First-principles data

We ran DFT (PBEsol) on Zr2Hf3N5 (space group Cm) and found that its density of states within about 0.4 eV of the Fermi level is 0.339 states/eV per atom. We ran HSE06 hybrid DFT on Zn2TiHf (space group Fm-3m) and found that its density of states within about 0.4 eV of the Fermi level is 0.353 states/eV per atom. We ran HSE06 hybrid DFT on a neutral lanthanum vacancy (V_{La}) in Ga5RhLa (space group P4/mmm) (calculated in a cell of 28 atoms) and found that its density of states within about 0.4 eV of the Fermi level is 0.309 states/eV per atom. When Au substituting for Cu (next to 6 Al and 6 Cu) in AgCu4Al3 (space group P3m1) (6.25% Au) is calculated with HSE06 hybrid DFT, the density of states within about 0.4 eV of the Fermi level is 0.230 states/eV per atom.